Calculated properties

- BeNaAgSiSe4 (#82): PBEsol theoretical electronic band gap 1.47 eV
- CsGaAsH (#156): LAK theoretical electronic band gap 1.32 eV
- TiSnTaSe6 (#156), +1% biaxial strain in the (10-10) plane: r2SCAN+D3(BJ) theoretical electronic band gap 0.00 eV
- Li3InAl2Se6 (#82): HSE06 theoretical electronic band gap 3.37 eV
- Ga2AlB3N2P4 (#8), +0.75% biaxial strain in the (001) plane: r2SCANh theoretical electronic band gap 1.03 eV
- BiMoN3 (Cmcm): HSE06 theoretical electronic band gap 0.98 eV
- SnGeTe2 (Cm): HSE06 theoretical electronic band gap 0.49 eV
- Cs2Sn2Cl5I (#38), -1% biaxial strain in the (001) plane: revTPSS theoretical electronic band gap 1.44 eV
- BaYF5 (#123): HISS theoretical electronic band gap 9.79 eV
- Sn2HfSiO6 (#146): GW (G₀W₀@HSE06) theoretical electronic band gap 3.63 eV
- AgGaSeTe (#9), at 3 GPa: HSEsol theoretical electronic band gap 1.31 eV
- Ni2PdS4 (Cmmm): MS1 theoretical electronic band gap 0.00 eV
- Ag4Zn2Al (I4/mmm): mBEEF theoretical electronic band gap 0.00 eV
- Mg2PbS3 (#164): M05 theoretical electronic band gap 2.50 eV
- H2ScBr5 (#1): rVV10 theoretical electronic band gap 2.64 eV
- LiScC (F-43m), -2% uniaxial strain along [111]: SCAN theoretical electronic band gap 1.18 eV